DFT results

At the DFT (r2SCAN) level, the 119Sn Mössbauer resonance in Sc4SnC2Te (space group P-6m2, no. 187) shows a Sn isomer shift δ (vs. CaSnO3 or SnO2) of 2.22 mm/s, a quadrupolar splitting for Sn of 3.07 mm/s, an EFG tensor eigenvalue Vzz for Sn of -37.0 ×10²¹ V/m² and an electric field gradient asymmetry η at the tin nucleus of 0.00. According to DFT (r2SCAN), Ti5Ta2Nb4 (space group C2/m, no. 12) has an average Bader charge of Ti of 0.67 e, an average Bader charge of Ta of -0.52 e and an average Bader charge of Nb of -0.57 e. According to r²SCAN+rVV10, Y3TeI7 (space group P3m1, no. 156) has a VB1–VB2 splitting of 0.04 eV. At the r²SCAN+U shifted to the HSE06 gap level, AcCoAsO6 (space group C2, no. 5) shows a long-wavelength limit of the optical refractive index n∞ of 2.16, a high-frequency dielectric constant of 4.69, an optical constant n at 589 nm of 2.28, a long-wavelength Δn of 0.136, a 589 nm birefringence of 0.184 and an Abbe number of 12. According to DFT (r2SCAN), Sr10InRu4O20 (space group I4/m, no. 87) has a magnetic polarization J of 0.21 T and a degree of spin polarisation at the Fermi energy of -100 %. At the DFT (r2SCAN) level, Sc2Cu2Sn (space group P4/mbm, no. 127) shows a L* of 77, a CIELAB a* (+ red, − green) of 0.00, a b* value of 2 and a metric chroma C*ab of 2. At the DFT (r2SCAN) level, AgZn7Al4 (space group P-3m1, no. 164) shows a real relative permittivity (n² − k²) at 633 nm of -42 and an ε2 at 633 nm of 22. According to DFT (r2SCAN), PdAu2Al6 (space group Immm, no. 71) has an interband ε2 at 0.5 eV of 50, an interband ε2 at 0.75 eV of 18, an interband ε2 at 1 eV of 7.7, an interband ε2 at 1.25 eV of 4.1, an interband ε2 at 1.5 eV of 2.6 and an interband ε2 at 2 eV of 1.4. At the DFT (r2SCAN) level, the 121Sb Mössbauer resonance in Ta2Rh2InSb (space group I-42d, no. 122) shows an isomeric shift of Sb referred to InSb of 2.93 mm/s, an eQV_zz(Sb) of -0.56 mm/s, an EFG tensor eigenvalue Vzz for Sb of 1.28 ×10²¹ V/m² and an electric field gradient asymmetry η at the antimony nucleus of 0.00. According to r²SCAN+U, CaLaPuO6 (space group P-31c, no. 163) has a Pu–O nearest-neighbor distance of 2.00 Å, a Ca–O nearest-neighbor distance of 2.32 Å and a La–O nearest-neighbor distance of 2.46 Å. According to DFT (r2SCAN), ZrTiAl (space group Cmcm, no. 63) has a Ti–Al nearest-neighbor distance of 2.79 Å and a Zr–Al nearest-neighbor distance of 2.89 Å. At the DFT (r2SCAN) level, Mg2PaNpO8 (space group Cmmm, no. 65) shows an EFG tensor eigenvalue Vzz for Mg of -1.67 ×10²¹ V/m², an electric field gradient asymmetry η at the magnesium nucleus of 0.84, a Mg quadrupolar coupling magnitude of 8.06 MHz and a position of the highest-frequency peak in the magnesium NQR spectrum of 2.19 MHz. At the DFT (r2SCAN) level, Y2VRu3 (space group Cmmm) shows a ΔHf of -0.2 eV atom⁻¹. At the DFT (r2SCAN) level, Ag2BiS3 (space group P-1, no. 2) shows a calculated electronic band gap of 0.0 eV. At the DFT (r2SCAN) level, Ba8RhAu4 (space group R-3m, no. 166) shows an elastic stiffness constant C11 of 27.0 GPa, an elastic stiffness constant C12 of 12.2 GPa, an elastic stiffness constant C13 of 13.0 GPa, an elastic stiffness constant C33 of 26.6 GPa, an elastic stiffness constant C44 of 9.6 GPa and an elastic stiffness constant C14 of -1.2 GPa. At the DFT (r2SCAN) level, NiPd3Ga2 (space group Ibam, no. 72) shows a real relative permittivity (n² − k²) at 633 nm of -3.0 and an ε2 at 633 nm of 18. At the r²SCAN+rVV10 level, Rb2PbUS4 (space group P2/m, no. 10) shows a largest sphere-integrated spin magnetic moment of 1.92 μ_B. At the DFT (r2SCAN) level, LaW2Si2C (space group P4/mmm, no. 123) shows a W–C nearest-neighbor distance of 2.11 Å, a minimum Si–Si interatomic distance of 2.46 Å and a La–C nearest-neighbor distance of 2.75 Å. At the r²SCAN+rVV10 shifted to the HSE06 gap level, Na4BaBr6 (space group Cmcm, no. 63) shows a real part of the refractive index for E ∥ a at 589 nm of 1.78, a refractive index for 589 nm light polarised parallel to the b-axis of 1.77 and a refractive index for 589 nm light polarised parallel to the c-axis of 1.76. According to r²SCAN+U, γ-MnO2 (space group C2/m, no. 12) has an average Bader charge of Mn of 2.04 e and an average Bader charge of O of -1.02 e. According to DFT (r2SCAN), LaMnC2 (space group Amm2, no. 38) has an elastic stiffness constant C44 of 105 GPa, an elastic stiffness constant C55 of 73.8 GPa and an elastic stiffness constant C66 of 77.1 GPa. According to DFT (r2SCAN), Ag3CrS4 (space group I-42m, no. 121) has a Cr–S nearest-neighbor distance of 2.15 Å and an Ag–S nearest-neighbor distance of 2.51 Å. At the DFT (r2SCAN) level, MgZr6O12 (space group R-3, no. 148) shows an on-site magnetic moment m_Zr of 0.12 μ_B. At the DFT (r2SCAN) level, KLiPbO3 (space group P21/m, no. 11) shows a K 3p orbital occupancy per atom of 6.0, an occupied K 3p band centre relative to the VBM of -11.77 eV, a Pb 6s orbital occupancy per atom of 1.0, an occupied Pb 6s band centre relative to the VBM of -6.51 eV, a Pb 6p orbital occupancy per atom of 0.9 and an occupied Pb 6p band centre relative to the VBM of -2.80 eV. At the DFT (r2SCAN) level, PtCu2AuZn4 (space group Pmm2, no. 25) shows a L* of 88, a CIELAB a* (+ red, − green) of 1, a b* value of 15 and a metric chroma C*ab of 15. According to r²SCAN+U, spinel CaCr2O4 has a Cr–O nearest-neighbor distance of 2.02 Å and a Ca–O nearest-neighbor distance of 2.17 Å. According to DFT (r2SCAN), BaBiPtO6 (space group P312) has a magnetic polarization J of 0.079 T and a degree of spin polarisation at the Fermi energy of -100 %. At the DFT (r2SCAN) level, Ca3GaSn3 (space group C2/m, no. 12) shows an avg. Bader vol. (Ca) of 15.9 Å^3, an avg. Bader vol. (Ga) of 25.7 Å^3 and an avg. Bader vol. (Sn) of 40.7 Å^3. At the r²SCAN shifted to the HSE06 gap level, Li3PdSc3O8 (space group R-3m, no. 166) shows a refractive index for 589 nm light polarised normal to the c axis of 2.20 and a refractive index for 589 nm light polarised parallel to the c-axis of 2.00. According to DFT (r2SCAN), ScCoNiSn (space group F-43m) has an avg. Bader vol. (Sc) of 10.2 Å^3, an avg. Bader vol. (Co) of 15.1 Å^3, an avg. Bader vol. (Ni) of 15.5 Å^3 and an avg. Bader vol. (Sn) of 20.0 Å^3. At the r²SCAN + spin-orbit coupling level, C7H2BrCl2N (space group P21/c) shows a magnitude of the valence-band spin splitting of 0.00 meV, a valence-band spin-splitting constant of 0.00 eV Å, a spin-splitting energy ΔE (CB) of 0.00 meV and a linear spin-splitting coefficient of the conduction band of 0.00 eV Å. At the DFT (r2SCAN) level, CuNiCo4S8 (space group F-43m) (remark: metallic, and in good metals electrons carry most of the heat) shows a K/μ of 2.26, a longitudinal sound velocity of 5.93 km/s, a shear sound velocity of 3.13 km/s, an average sound velocity of 3.50 km/s, a characteristic Debye temperature Θ of 424 K and a minimum lattice thermal conductivity of 1.1 W m-1 K-1.